DFT results

* R-3m Bi (0001)/Fm-3m CeO2 (111) interface: r2SCAN+rVV10 closest atomic contact across the interface 2.94 Å, interface dipole barrier -0.56 eV
* I41/amd ZrSiO4 (110)/P42/mnm RuO2 (100) interface: r2SCAN+rVV10 (remark: this method missed its lab check) film k-value (static, out-of-plane) 12.5
* I41/a SrMoO4 (101) contacted by P63/mmc Ru (10-10): r2SCAN+rVV10 with HSE06 band edges (remark: this method failed a lab check: a barrier's change between two metals on one substrate) n-type Schottky barrier 1.02 eV, p-type Schottky barrier 4.16 eV
* Pnma BaCu2S2 (001)/P4/nmm LaCuOS (101) interface: r2SCAN+rVV10 interface separation energy 1.47 J m⁻², closest atomic contact across the interface 2.00 Å, interface dipole barrier 0.47 eV
* LaRh2 on top of SiGe (110): r2SCAN with HSE06 band edges (remark: this method failed its lab check) n-type Schottky barrier 0.68 eV, p-type Schottky barrier 0.36 eV
* Ru3Mn on amorphous HfO2: r²SCAN (remark: a learned potential made the glass) separated-electrode WF 4.523 eV, work of adhesion Wad for rigid separation 2.193 J m⁻²
* Hg0.4375Cd0.5625Se/Hg0.25Mg0.75Se heterojunction on a (001) GaSb substrate: HSE06 with spin–orbit coupling band offset CBM(Hg0.25Mg0.75Se) − CBM(Hg0.4375Cd0.5625Se) 0.950 eV, band offset VBM(Hg0.4375Cd0.5625Se) − VBM(Hg0.25Mg0.75Se) 0.535 eV, theoretical bandgap of Hg0.4375Cd0.5625Se 0.608 eV, theoretical bandgap of Hg0.25Mg0.75Se 2.094 eV
* F-43m AlAs (110)/I-42d ZnGeAs2 (110) interface, coincidence cell 4: r2SCAN+rVV10 with HSE06 band edges (remark: this method missed its lab check) band offset VBM(AlAs) − VBM(ZnGeAs2) -0.64 eV, band offset CBM(AlAs) − CBM(ZnGeAs2) 0.31 eV